First-principles data

When Sc4Bi3 (I-43d) is calculated with r2SCAN+rVV10, the mean Bader effective charge Q_B of Sc is 1.35 e and the mean Bader effective charge Q_B of Bi is -1.80 e.
When Np2N (P-3m1) is calculated with DFT-r2SCAN, the mean Bader effective charge Q_B of Np is 0.78 e and the mean Bader effective charge Q_B of N is -1.57 e.
We ran r2SCAN+rVV10 on KLiInCl3 (P2_1/m) and found that its mean Bader effective charge Q_B of K is 0.85 e, its mean Bader effective charge Q_B of Li is 0.90 e, its mean Bader effective charge Q_B of In is 0.75 e and its mean Bader effective charge Q_B of Cl is -0.83 e.
We ran DFT-r2SCAN on RuTa3S6 (P6_322) and found that its mean Bader effective charge Q_B of Ru is 0.65 e, its mean Bader effective charge Q_B of Ta is 1.68 e and its mean Bader effective charge Q_B of S is -0.95 e.
We ran DFT-r2SCAN on ordered Na0.5Li0.5YF4 (Cmcm) and found that its mean Bader effective charge Q_B of Na is 0.91 e, its mean Bader effective charge Q_B of Li is 0.92 e, its mean Bader effective charge Q_B of Y is 2.41 e and its mean Bader effective charge Q_B of F is -0.83 e.
We ran DFT-r2SCAN on Mg6IrPd5 (Cmmm) and found that its mean Bader effective charge Q_B of Mg is 1.59 e, its mean Bader effective charge Q_B of Ir is -2.23 e and its mean Bader effective charge Q_B of Pd is -1.46 e.
We ran r2SCAN+U on Na3Np4O12 (R-3) and found that its mean Bader effective charge Q_B of Na is 0.89 e, its mean Bader effective charge Q_B of Np is 2.76 e and its mean Bader effective charge Q_B of O is -1.14 e.
When SrCu (Pnma) is calculated with DFT-r2SCAN, the mean Bader effective charge Q_B of Sr is 1.21 e and the mean Bader effective charge Q_B of Cu is -1.21 e.
We ran r2SCAN+rVV10 on C14H20O6 (P-1) and found that its mean Bader effective charge Q_B of C is 0.37 e, its mean Bader effective charge Q_B of H is 0.10 e and its mean Bader effective charge Q_B of O is -1.20 e.
We ran DFT-r2SCAN on ScMgAu4 (C2/m) and found that its mean Bader effective charge Q_B of Sc is 1.71 e, its mean Bader effective charge Q_B of Mg is 1.64 e and its mean Bader effective charge Q_B of Au is -0.84 e.
We ran r2SCAN+rVV10 on RbKHgCl4 (P2_1/m) and found that its mean Bader effective charge Q_B of Rb is 0.88 e, its mean Bader effective charge Q_B of K is 0.87 e, its mean Bader effective charge Q_B of Hg is 0.83 e and its mean Bader effective charge Q_B of Cl is -0.64 e.
We ran DFT-r2SCAN on FePd7Cu4 (P-3m1) and found that its mean Bader effective charge Q_B of Fe is 0.84 e, its mean Bader effective charge Q_B of Pd is -0.25 e and its mean Bader effective charge Q_B of Cu is 0.23 e.
When HfPdAl2 (P4/mmm) is calculated with DFT-r2SCAN, the mean Bader effective charge Q_B of Hf is 0.63 e, the mean Bader effective charge Q_B of Pd is -1.98 e and the mean Bader effective charge Q_B of Al is 0.68 e.
We ran DFT-r2SCAN on hcp In (P63/mmc) and found that its mean Bader effective charge Q_B of In is 0.00 e.
When ordered Hf0.5Zr1.5Co (Fmm2) is calculated with DFT-r2SCAN, the mean Bader effective charge Q_B of Hf is 0.78 e, the mean Bader effective charge Q_B of Zr is 0.94 e and the mean Bader effective charge Q_B of Co is -1.80 e.
We ran r2SCAN+rVV10 on Rb2SrUSe4 (P2/m) and found that its mean Bader effective charge Q_B of Rb is 0.79 e, its mean Bader effective charge Q_B of Sr is 1.50 e, its mean Bader effective charge Q_B of U is 2.01 e and its mean Bader effective charge Q_B of Se is -1.27 e.
We ran DFT-r2SCAN on Ca6Bi2ON (Fm-3m) and found that its mean Bader effective charge Q_B of Ca is 1.35 e, its mean Bader effective charge Q_B of Bi is -2.22 e, its mean Bader effective charge Q_B of O is -1.58 e and its mean Bader effective charge Q_B of N is -2.05 e.
When Co2Mn3O8 (Pmn2_1) is calculated with r2SCAN+U, the mean Bader effective charge Q_B of Co is 1.46 e, the mean Bader effective charge Q_B of Mn is 1.99 e and the mean Bader effective charge Q_B of O is -1.11 e.
We ran DFT-r2SCAN on AgInAs2O7 (C2/c) and found that its mean Bader effective charge Q_B of Ag is 0.74 e, its mean Bader effective charge Q_B of In is 2.11 e, its mean Bader effective charge Q_B of As is 2.84 e and its mean Bader effective charge Q_B of O is -1.22 e.
When ThCr2Si2-type RbCo2Se2 is calculated with DFT-r2SCAN, the mean Bader effective charge Q_B of Rb is 0.79 e, the mean Bader effective charge Q_B of Co is 0.55 e and the mean Bader effective charge Q_B of Se is -0.94 e.
We ran DFT-r2SCAN on Sr6ScAl(BO3)6 (R-3) and found that its mean Bader effective charge Q_B of Sr is 1.65 e, its mean Bader effective charge Q_B of Sc is 2.16 e, its mean Bader effective charge Q_B of Al is 2.61 e, its mean Bader effective charge Q_B of B is 2.40 e and its mean Bader effective charge Q_B of O is -1.61 e.
We ran DFT-r2SCAN on AgScS2 (P-3m1) and found that its mean Bader effective charge Q_B of Ag is 0.50 e, its mean Bader effective charge Q_B of Sc is 1.85 e and its mean Bader effective charge Q_B of S is -1.17 e.
We ran DFT-r2SCAN on TbOCl (P4/nmm) and found that its mean Bader effective charge Q_B of Tb is 2.17 e, its mean Bader effective charge Q_B of O is -1.38 e and its mean Bader effective charge Q_B of Cl is -0.79 e.
When SrMg11Pt (C2/m) is calculated with DFT-r2SCAN, the mean Bader effective charge Q_B of Sr is 1.26 e and the mean Bader effective charge Q_B of Pt is -6.26 e.
We ran DFT-r2SCAN on BaMg10Au2 (Fmmm) and found that its mean Bader effective charge Q_B of Ba is 0.99 e and its mean Bader effective charge Q_B of Au is -2.92 e.
When Fr2NaCeI6 (Fm-3m) is calculated with r2SCAN+U, the mean Bader effective charge Q_B of Fr is 0.88 e, the mean Bader effective charge Q_B of Na is 0.87 e, the mean Bader effective charge Q_B of Ce is 1.86 e and the mean Bader effective charge Q_B of I is -0.75 e.
When SrIrB (Cmce) is calculated with DFT-r2SCAN, the mean Bader effective charge Q_B of Sr is 1.40 e, the mean Bader effective charge Q_B of Ir is -1.29 e and the mean Bader effective charge Q_B of B is -0.11 e.
When TiVO3 (P1) is calculated with r2SCAN+U, the mean Bader effective charge Q_B of Ti is 2.29 e, the mean Bader effective charge Q_B of V is 1.66 e and the mean Bader effective charge Q_B of O is -1.31 e.
When C24H24N10O2Pd (P-1) is calculated with r2SCAN+rVV10, the mean Bader effective charge Q_B of Pd is 0.83 e, the mean Bader effective charge Q_B of C is 0.38 e, the mean Bader effective charge Q_B of O is -1.27 e, the mean Bader effective charge Q_B of N is -1.30 e and the mean Bader effective charge Q_B of H is 0.23 e.
When La2YAu (Imm2) is calculated with DFT-r2SCAN, the mean Bader effective charge Q_B of La is 0.65 e, the mean Bader effective charge Q_B of Y is 0.77 e and the mean Bader effective charge Q_B of Au is -2.06 e.
We ran r2SCAN+rVV10 on BaPd2Se4 (P2_1/m) and found that its mean Bader effective charge Q_B of Ba is 1.48 e, its mean Bader effective charge Q_B of Pd is 0.15 e and its mean Bader effective charge Q_B of Se is -0.45 e.
When Zr6Zn2In (Immm) is calculated with DFT-r2SCAN, the mean Bader effective charge Q_B of Zr is 0.78 e, the mean Bader effective charge Q_B of Zn is -1.60 e and the mean Bader effective charge Q_B of In is -1.44 e.